Simulation summary

- YNiAl4 [P21/m, No. 11], neutral Ni vacancy, 24-atom cell: optB88-vdW near-Fermi-level density of states (DOS, window half-width ≈ 0.4 eV) 0.342 states/eV per atom
- Ti3SnC [Cmcm]: GGA-PBEsol near-Fermi-level density of states (DOS, window half-width ≈ 0.4 eV) 0.670 states/eV per atom
- MgAuZn2 [I4/mmm, No. 139]: HSE near-Fermi-level density of states (DOS, window half-width ≈ 0.4 eV) 0.204 states/eV per atom
- Y6CSe5 [C2/m], neutral Se interstitial, 36-atom cell: GGA-PBEsol near-Fermi-level density of states (DOS, window half-width ≈ 0.4 eV) 0.355 states/eV per atom
- HfTi5AlC3 [R3m, No. 160], neutral Al-on-C antisite defect (site 1 of 3), 40-atom cell: SOGGA11 near-Fermi-level density of states (DOS, window half-width ≈ 0.4 eV) 0.578 states/eV per atom
- Ru2RhAl3 [P4/mmm, No. 123], Mn incorporated on the Rh sublattice, 1 in 4: rMS-RPBEl near-Fermi-level density of states (DOS, window half-width ≈ 0.4 eV) 0.527 states/eV per atom, spin polarization near the Fermi level -6.57 %, net spin magnetic moment per cell 3.648 μ_B, largest on-site spin moment 3.288 μ_B
- trigonal BaSi2 [P-3m1, No. 164], Ta incorporated on the Ba sublattice, 16.7% Ta: r²SCAN near-Fermi-level density of states (DOS, window half-width ≈ 0.4 eV) 0.434 states/eV per atom
- Pt5In2 [Cccm, No. 66], neutral In-on-Pt antisite defect (site 1 of 3), 28-atom cell: GGA-PBEsol near-Fermi-level density of states (DOS, window half-width ≈ 0.4 eV) 0.451 states/eV per atom
- B20 NiSi, Be incorporated on the Si sublattice, 1 in 16: mBEEF near-Fermi-level density of states (DOS, window half-width ≈ 0.4 eV) 0.298 states/eV per atom
- In3Se4 [R-3m, No. 166]: r²SCAN near-Fermi-level density of states (DOS, window half-width ≈ 0.4 eV) 0.170 states/eV per atom
- SrIr2In2 [I4/mmm, No. 139], Cd incorporated on the In sublattice, 1 in 10: r²SCAN near-Fermi-level density of states (DOS, window half-width ≈ 0.4 eV) 0.480 states/eV per atom
- Cr15Sb [Immm, No. 71], close pair: MS0 near-Fermi-level density of states (DOS, window half-width ≈ 0.4 eV) 0.693 states/eV per atom
- Sc3RuGa2Al3 [P31m, No. 157]: LDA near-Fermi-level density of states (DOS, window half-width ≈ 0.4 eV) 0.570 states/eV per atom
- Ba2MgGa3Al4 [P-4m2, No. 115], neutral Ga vacancy (5-fold site), 30-atom cell: HSE near-Fermi-level density of states (DOS, window half-width ≈ 0.4 eV) 0.298 states/eV per atom
- HfB2 [P-3m1, No. 164]: rev-vdW-DF2 near-Fermi-level density of states (DOS, window half-width ≈ 0.4 eV) 0.092 states/eV per atom
- ZrTa2NbN4 [P-6m2], neutral H interstitial, 32-atom cell: MS-B86bl near-Fermi-level density of states (DOS, window half-width ≈ 0.4 eV) 0.236 states/eV per atom
- LaCu2Zn2 [I4/mmm, No. 139], Co incorporated on the Cu sublattice, 1 in 10: GGA-PBEsol near-Fermi-level density of states (DOS, window half-width ≈ 0.4 eV) 0.633 states/eV per atom
- NaCd4As3 [R-3m, No. 166], Mg incorporated on the Cd sublattice (3-fold site), 1 in 16: r2SCAN+SOC near-Fermi-level density of states (DOS, window half-width ≈ 0.4 eV) 0.046 states/eV per atom
- TaW2SnS8 [P3m1, No. 156], neutral W vacancy (site 1 of 2), 36-atom cell: mBEEF near-Fermi-level density of states (DOS, window half-width ≈ 0.4 eV) 0.227 states/eV per atom
- Nb2Ge [I4/mcm, No. 140]: HSEsol near-Fermi-level density of states (DOS, window half-width ≈ 0.4 eV) 0.519 states/eV per atom
- Rh3Cu3S8 [R-3m, No. 166]: r²SCAN near-Fermi-level density of states (DOS, window half-width ≈ 0.4 eV) 0.627 states/eV per atom
- Nb2AlSb3 [P-4m2, No. 115]: BLYP near-Fermi-level density of states (DOS, window half-width ≈ 0.4 eV) 0.298 states/eV per atom
- Sr7Bi3O2 [I4/mmm, No. 139], Ba incorporated on the Sr sublattice (site 3 of 3), 1 in 14: HSE12 near-Fermi-level density of states (DOS, window half-width ≈ 0.4 eV) 0.347 states/eV per atom
- CaZn4Al2 [I4/mmm], Cd substituting for Al, 1 in 8: r2SCAN+SOC near-Fermi-level density of states (DOS, window half-width ≈ 0.4 eV) 0.342 states/eV per atom